[r2SCAN+U] monoclinic Na2CoSiO4 (space group #7): transport spin polarization for the optimal current direction = 0.0 %, largest altermagnetic splitting between spin-up and spin-down bands = 0.00 eV, mean altermagnetic band splitting = 0.000 eV, E(lowest non-altermagnetic order) − E(lowest altermagnetic order) = -0.7 meV per magnetic atom
[DD-r2SCANH with spin-orbit coupling] tetragonal CdInAlTe4 (space group #82): DD-r2SCANH minimum direct gap minus fundamental gap = 0.00 eV
[HSE06] tetragonal KAlSiO4 (space group #82): theoretical band gap E_g = 6.44 eV
[r2SCAN+rVV10] elpasolite K2NaCrF6: ΔH_f = -3.21 eV per atom
[PBE] tetragonal AgLaOS (space group #129): total magnetic moment per atom = 0.00 μ_B/atom
[r²SCAN] PaRh6As4 (space group P-6m2): total magnetic moment per atom = 0.00 μ_B/atom
[r2SCAN+rVV10] ReCl4 (space group P2/m): maximum local magnetic moment = 1.59 μB, magnetization = 0.00 T, lowest energy among non-FM spin configurations, referenced to FM = -47.9 meV per magnetic atom
[r²SCAN] monoclinic MoNiAs2 (space group #11): total magnetic moment per atom = 0.00 μ_B/atom
[r²SCAN] tetragonal Ni2Be12C3 (space group #139), spin-unpolarized: ΔH_f = -0.26 eV per atom
[r²SCAN] tetragonal Mn2NiGe (space group #123): maximum local magnetic moment = 3.60 μB, magnetization = 0.00 T, magnitude of the spin polarization at the Fermi level = 0.0 %, lowest energy among non-FM spin configurations, referenced to FM = -84.8 meV per magnetic atom
[r2SCAN+U fit to orders] MnFeO3 (space group Cc), transition: Néel: Weiss constant from a fit to ordered spin states = -687 K, spin-wave bandwidth (total-energy mapping method) = 88 meV, magnon speed from a fit to the energies of magnetic configurations = 9.0 km s⁻¹
[r²SCAN] antiperovskite Fe2Ni2N (space group #123): density ρ = 7.66 g/cc, decomposition energy (negative if stable) = 66 meV/atom, cohesion energy = 4.75 eV per atom, density of states at the Fermi level = 0.58 per eV per atom
[DD-r2SCANH with spin-orbit coupling] rhombohedral YCl3 (space group #148): theoretical band gap E_g = 8.11 eV
[r2SCAN+rVV10] rhombohedral TaVC2 (space group #166): total magnetic moment per atom = 0.00 μ_B/atom
[r²SCAN] RbGa11O17 (space group P63/mmc): atomic volume = 12.0 Å3/atom
[r2SCAN+U] monoclinic Li3MnCrO5 (space group #12): atomic volume = 8.4 Å3/atom